[PBEsol+U] strontium zirconium titanium oxide Sr2ZrTiO6 (P4/mmm), 2:2 superlattice: average electron effective mass = 0.71 m0
[r2SCAN] CsKSn2P2 (P3m1), 1 + 1 superlattice: average electron effective mass = 0.15 m0
[GLLB-SC] wurtzite CdTe (P63mc): average electron effective mass = 0.08 m0; vs experiment: CdTe (F-43m): electron mass = 0.11 m_e (298 K)
[PBE] Ba2BrF2I (P4mm), 1:1 superlattice: average electron effective mass = 0.58 m0